First-principles data

Calculations on cubic Ta-Nb-W compound TaNbW₂ (#225) with mBEEF yield an average volume per atom of 16.2 A^3/atom. With DFT (PBEsol), we obtain for monoclinic ferrous pyrophosphate (#12) a lattice constant a of 6.497 Å, a b-axis lattice constant of 7.957 Å, a cell parameter along the c axis of 4.718 Å, a calculated density of 3.959 g cm⁻³, an average nearest-neighbour interatomic distance of 1.625 Å and a ∠(a, c) of the conventional cell of 100.8 deg. With r2SCAN+D3(BJ)-ATM, we obtain for tetragonal InGaAsP (#115) (uniaxial strain ∥ [001]: -1.5%) a strain energy E_s of 1.230 meV per atom and a uniaxial stress σ (positive in tension) of -1.082 GPa. Calculations on rhombohedral calcium chromium fluoride (CaCrF₆) (#166) with MACE-MPA-0 (machine-learned potential) (remark: without LO-TO splitting) yield a maximum zone-center phonon frequency (no LO-TO splitting) of 579 cm-1. Calculations on orthorhombic tantalum niobium titanium nitride (Ta₂NbTiN₄) (#25) with PET-OMat-S (machine-learned potential) (remark: without LO-TO splitting) yield a maximum zone-center phonon frequency (no LO-TO splitting) of 631 cm-1. Calculations on rhombohedral InAl₄AsSb₄ (#160) with r2SCAN meta-GGA yield an average volume per atom of 29.2 A^3/atom. With HSE06 hybrid DFT, we obtain for Rb2Na2MgZn3As4 (Fmm2) a lattice constant a of 8.552 Å, a b-axis lattice constant of 8.621 Å, a cell parameter along the c axis of 16.64 Å, a calculated density of 3.991 g cm⁻³, an average nearest-neighbour interatomic distance of 2.810 Å and a shortest bond length from Na to its first coordination sphere of 3.054 Å. Calculations on rhombohedral calcium cobalt fluoride (CaCoF₆) (#166) with r2SCAN meta-GGA yield a net magnetic moment μ of 0.62 Bohr magnetons per atom. With HSEsol, we obtain for tetragonal Nb-Co-Al compound NbCo₃Al₂ (#123) (at a pressure of 5 GPa) a calculated energy band gap of 0.00 eV. Calculations on Ge5C3 (Cm) (+1% biaxial strain in the (001) plane) with PET-OMat-S (machine-learned potential) yield a lowest zone-centre optic mode frequency (negative when imaginary) of 81.11 cm-1. With r2SCAN meta-GGA, we obtain for tetragonal Nb-V-Pt compound NbVPt₂ (#123) an electronic density of states near the Fermi level (within about 0.2 eV) of 0.602 states/eV per atom and an average band velocity magnitude at E_F of 5.167 10⁵ m/s. Calculations on orthorhombic rubidium hydrosulfide (#63) with r2SCAN meta-GGA yield a lattice constant a of 4.962 Å, a b-axis lattice constant of 7.206 Å, a cell parameter along the c axis of 8.718 Å, a calculated density of 2.526 g cm⁻³, an average nearest-neighbour interatomic distance of 2.005 Å and a shortest bond length from S to its first coordination sphere of 1.347 Å.